Computed values

The reaction O-H* + HfCl4 → O-HfCl3* + HCl on amorphous InGaZnO₄ film surface with an areal OH density of 6.9/nm² (1.16 nm² cell) was studied in r²SCAN+rVV10 (remark: not checked against measurements; one patch of a glass that a learned potential made; the slab has a lower form), where its reaction energy with the products still adsorbed, referenced to the separated reactants equals -1.93 eV, its ΔE, separated reactants → separated products equals -1.44 eV and its reaction energy for desorption of the gaseous product equals 0.49 eV.